the reaction CH3CH2OH* → CH3CHOH* + H* on Ir(111) precovered with 1.9 (MeCp) per nm², 1.61 nm² cell by r²SCAN+rVV10//rev-vdW-DF2 (remark: the same calculation in rev-vdW-DF2 missed its lab check on clean surfaces' barriers) => barrier height from the adsorbed reactant to the transition state 0.65 eV, reverse Ea relative to isolated adsorbed products 0.94 eV